Computed values

[PBE] TiSSe, two-dimensional structure: work function = 5.45 eV
[PBEsol] NbMoO₄, two-dimensional structure, ε_biax = +2.4% in plane: work function = 7.29 eV
[PBE] Fe2PCl, sheet, +0.5% uniaxial strain along a shortest lattice vector (remark: doubtful: the cells may differ in a second way, such as a distortion that only some of them made, so their differences needn't come from the stated change): work function = 5.49 eV
[PBE+rVV10L] TaSe2, sheet: work function = 5.41 eV
[PW91] ordered Hf₀.₅Zr₀.₅TeSe, two-dimensional structure (remark: doubtful): work function = 4.91 eV
[PBEsol] Ca₂CuO₂Br₂, two-dimensional structure, ε_biax = +0.8% in plane: work function = 5.58 eV
[PBEsol] ordered CdSe₀.₅Te₀.₅, two-dimensional structure: work function = 4.73 eV
[WC] MoReS₄, two-dimensional structure: work function = 4.51 eV
[rSCAN] NbWS4, sheet: work function = 6.12 eV
[PBEsol] TiPSe3, sheet: work function = 4.12 eV
[LDA] TaTe₂ (tantalum ditelluride), two-dimensional structure: work function = 5.12 eV
[PBEsol] Cr3Se4, sheet: work function = 5.12 eV
[PBEsol+SOC] TiSnS₂Se₂, two-dimensional structure (remark: doubtful): work function = 5.89 eV
[PBE] ordered GeS₀.₅Se₁.₅, two-dimensional structure (remark: doubtful): work function = 5.46 eV
[rSCAN] SnGeS2TeSe, sheet: work function = 5.40 eV
[HSE03] CrNbS4, sheet, on the lattice of CrNbSe4 (remark: doubtful: this k-mesh is coarse for a metal): work function = 6.29 eV